First-principles data

r2SCAN meta-GGA predicts that a (100)-oriented surface of normal spinel dimagnesium titanate (terminated by a half layer of Mg2O4, with Ti beneath, from the bulk band edges) has an ionization potential (IP) of 9.23 eV.
HSE06 hybrid DFT gives the (0001) surface of Cs3NaMo2O8 [P-3m1] (ending in half a plane of Na over Cs, from the bulk band edges) an ionization potential (IP) of 6.03 eV.
r2SCAN meta-GGA predicts that the (100) surface of EuMoO4F [P21/c] (ending in O over half a plane of O, Mo, O and O, from the bulk band edges) has an ionization potential (IP) of 9.06 eV.
HSE06 hybrid DFT gives the (010) surface of AgVTeO5 [P21/c] (ending in Ag (out of AgO) over O (out of AgO), O, V, O, Te, O and O, from the bulk band edges) an ionization potential (IP) of 7.18 eV.